| compound | space group | system | theory | computed band gap [eV] |
|---|---|---|---|---|
| MgSn₅O₆ | P4mm | - | HSE06@PBE | 0.95 |
| ordered CdS₀.₆Se₀.₄ | R3m | +2% biaxial strain in (0001), no Poisson relaxation | DFT (PBEsol) | 0.59 |